Computed values

We ran r2SCAN+D4 on Ta2WSeS5 in #8 and found that its bulk modulus is 52 GPa.

When Li3Al3Sb4 in #111 is calculated with r2SCAN+rVV10, the bulk modulus is 47 GPa.

When OsTeSe in #198 is calculated with r2SCAN+rVV10, the bulk modulus is 157 GPa.

We ran r2SCAN+rVV10 on LaIn3Te6 in #130 and found that its bulk modulus is 25 GPa.

We ran DFT (r2SCAN) on CuTh2N3 in #71 and found that its bulk modulus is 179 GPa.

We ran DFT (r2SCAN) on Tm2Fe2Br in P63/mmc and found that its bulk modulus is 68 GPa.

We ran DFT (r2SCAN) on Li2ScHfN3 in P21/m and found that its bulk modulus is 158 GPa.

When Sr7Ru12O36(O2)2 in #2 is calculated with DFT (r2SCAN), the bulk modulus is 80 GPa.